Computed values

orthorhombic GeSe, neutral missing Ge atom, 32-atom cell; r2SCAN+rVV10; mean outward shift of the defect site's first shell of neighbours -0.066 Å; largest shift of a host atom 0.206 Å
TiSiC$_{2}$ (P3m1, No. 156), neutral missing Si atom, 36-atom cell; GGA-PBE; mean outward shift of the defect site's first shell of neighbours 0.289 Å; largest shift of a host atom 0.398 Å